DFT results

The reaction [C4H4N]* + Mo(CO)6 → [C4H4N]Mo(CO)5* + CO at a full inhibitor layer of pyrrole (bound by pyrrole → C4H4N* + ½ H2; 3.9 per nm²) on bare TiN(100) (1.78 nm² cell) was studied in rev-vdW-DF2//r2SCAN+rVV10 (remark: not checked against measurements; other bonds change too), where its E(adsorbed products) − E(separated reactants) equals 0.48 eV and its reaction energy from the separated reactants to the separated products equals 0.49 eV.

The reaction O-H* + GaCl3 → O-GaCl2* + HCl at a full inhibitor layer of aniline (bound by aniline + OH* → C6H6N* + H2O; 4.2 per nm²) on amorphous HfO₂ with 6.7 OH per 100 Å² of surface (1.19 nm² cell, gas at 10 Pa) was studied in transition-state theory on rev-vdW-DF2//r2SCAN+rVV10 (remark: not checked against measurements; one patch of a glass that a learned potential made; with estimated vibrations), where its log10 of the surface reaction rate constant relative to the adsorbed state, k in s⁻¹, T = 250 °C equals -2.9.

Within transition-state theory on r2SCAN+rVV10, the reaction O-H* + Mn(iPr-amd)2 → O-Mn(iPr-amd)* + HiPr-amd (Mn(iPr-amd)2 = bis(N,N'-diisopropylacetamidinato)manganese) at a full inhibitor layer of (dimethylamino)trimethylsilane (bound by SiMe3(NMe2) + H* → SiC3H9* + C2H7N; 0.7 per nm²) on methylated amorphous SiO2 (a model of SiOCH), with 2.8 Si-CH3 and 1.4 OH per nm² (1.45 nm² cell, gas at 10 Pa) (remark: not checked against measurements; from a constrained structure, not a true saddle; one patch of a glass that a learned potential made; the slab may have a lower form; with estimated vibrations) is found to have an activation energy of the reaction from the adsorbed state, from the local Arrhenius slope at 250 °C of 0.27 eV, a log₁₀ of the Arrhenius prefactor for the surface reaction starting from the adsorbed state, in s⁻¹, at 250 °C of 9.3, a log10 of the surface reaction rate constant relative to the adsorbed state, k in s⁻¹, T = 250 °C of 6.7, a log10 of the backward rate constant (s⁻¹) at 250 °C of 3.0 and a log10 of the one-way (forward) rate per site in s⁻¹ at 250 °C, with no reverse reaction of -0.9.

The reaction Ru(EtCp)2 → C14H17Ru* + H* (by C-H scission; Ru(EtCp)2 = bis(ethylcyclopentadienyl)ruthenium) at a full inhibitor layer of (dimethylamino)dimethyl(octyl)silane (bound by SiMe2(nOct)(NMe2) → SiC12H28N* + ½ H2; 1.3 per nm²) on clean Cu(111) (1.48 nm² cell) was studied in rev-vdW-DF2//r2SCAN+rVV10 (remark: not checked against measurements; an unconfirmed saddle; the inhibitors move aside, over an unknown barrier), where its energy of the transition state with respect to the separated reactants equals 1.23 eV, its energy barrier with respect to the adsorbed state equals 1.91 eV and its ΔETS = ETS(with inhibitor) − ETS(without inhibitor), best site on each surface equals 0.89 eV.

The reaction [C5H6O2]H* + CoCp2 → [C5H6O2]Co(C5H5)* + CpH (CoCp2 = bis(cyclopentadienyl)cobalt) at a full inhibitor layer of acetylacetone (enol) (bound by Hacac → C5H7O2* + ½ H2; 2.5 per nm²) on bare Ru(0001) (1.57 nm² cell) was studied in r2SCAN+rVV10 (remark: not checked against measurements), where its energy of the transition state with respect to the separated reactants equals 1.12 eV, its energy barrier with respect to the adsorbed state equals 2.01 eV, its E(adsorbed products) − E(separated reactants) equals 0.13 eV and its reaction energy from the separated reactants to the separated products equals 0.64 eV.

Tetrakis(dimethylamido)hafnium adsorbed on a full inhibitor layer of imidazole (bound by imidazole → C3H3N2* + ½ H2; 6.1 per nm²) on clean W(110) (1.48 nm² cell) was studied in optB88-vdW//r2SCAN+rVV10 (remark: not checked against measurements), where its molecular adsorption energy (negative if bound) equals -0.86 eV.